First-principles data

[Boltzmann equation in r2SCAN+U] MgNiO2 in I4_1/amd, #141 (remark: without scattering by spins): lattice thermal conductivity anisotropy κ_max/κ_min at 300 K (r2SCAN+U, BTE) = 1.05, lowest directional κ_L at 300 K (r2SCAN+U, phonon BTE) = 35.75 W m⁻¹ K⁻¹, orientation-averaged phonon thermal conductivity at T = 300 K from r²SCAN+U Boltzmann transport calculations = 36.95 W m⁻¹ K⁻¹, mean phonon thermal conductivity κ_ph at 300 K and 20 nm grain size calculated using r2SCAN with a Hubbard U correction = 7.4 W m⁻¹ K⁻¹
[Boltzmann equation in r2SCAN+U] MgVO2 in R-3m, #166 (remark: without scattering by spins): lattice thermal conductivity anisotropy κ_max/κ_min at 300 K (r2SCAN+U, BTE) = 1.68, lowest directional κ_L at 300 K (r2SCAN+U, phonon BTE) = 19.76 W m⁻¹ K⁻¹, r2SCAN+U direction-averaged lattice thermal conductivity κ_L at 300 K = 28.7 W m⁻¹ K⁻¹
[Boltzmann equation in r2SCAN+U] NiB4O7 in Ama2, #40 (remark: without scattering by spins): lattice thermal conductivity anisotropy κ_max/κ_min at 300 K (r2SCAN+U, BTE) = 1.40, lowest directional κ_L at 300 K (r2SCAN+U, phonon BTE) = 17.34 W m⁻¹ K⁻¹, r2SCAN+U direction-averaged lattice thermal conductivity κ_L at 300 K = 21.1 W m⁻¹ K⁻¹
[Boltzmann equation in r2SCAN+U] V2SiO4 in Fd-3m (remark: without scattering by spins): lattice thermal conductivity anisotropy κ_max/κ_min at 300 K (r2SCAN+U, BTE) = 1.00, lowest directional κ_L at 300 K (r2SCAN+U, phonon BTE) = 39.59 W m⁻¹ K⁻¹, r2SCAN+U direction-averaged lattice thermal conductivity κ_L at 300 K = 39.6 W m⁻¹ K⁻¹
[Boltzmann equation in r2SCAN+U] YMnFeO5 in Pbam, #55 (remark: without scattering by spins): lattice thermal conductivity anisotropy κ_max/κ_min at 300 K (r2SCAN+U, BTE) = 1.75, lowest directional κ_L at 300 K (r2SCAN+U, phonon BTE) = 7.10 W m⁻¹ K⁻¹, r2SCAN+U direction-averaged lattice thermal conductivity κ_L at 300 K = 9.92 W m⁻¹ K⁻¹
[Boltzmann equation in r2SCAN+U] CaCrTi(PO4)3 in R3c, #161 (remark: without scattering by spins): lattice thermal conductivity anisotropy κ_max/κ_min at 300 K (r2SCAN+U, BTE) = 1.12, lattice thermal conductivity along the least conductive direction at 300 K (r2SCAN+U) = 2.00 W m⁻¹ K⁻¹, orientation-averaged phonon thermal conductivity at T = 300 K from r²SCAN+U Boltzmann transport calculations = 2.11 W m⁻¹ K⁻¹